When V<sub>3</sub>PdZn<sub>4</sub>Mg<sub>24</sub>O<sub>32</sub> [Immm] is calculated with r2SCAN+U (remark: the magnetic order is undecided), the maximum local moment m<sub>max</sub> is 2.23 Bohr magnetons, the magnetization is 0.06 T and the energy of the lowest non-ferromagnetic order relative to the ferromagnetic state is -25.6 meV per magnetic atom. We ran r2SCAN+rVV10 on LiBN [Immm] and found that its shear elastic modulus is 52 GPa and its Young's modulus is 135 GPa.